First-principles data

r²SCAN with spin–orbit coupling run on K₅AuO₂I₂ (space group #55) finished: spin-splitting energy ΔE (VB) = 0.00 meV, valence-band spin-splitting strength α_v = 0.00 eV Å, spin-orbit-induced spin splitting in the conduction band = 0.00 meV, conduction-band spin-splitting constant α = 0.00 eV Å